With vdW-DF-cx, we obtain for MgAg2SnS4 (space group P-42m) a theoretical direct band gap of 0.552 eV.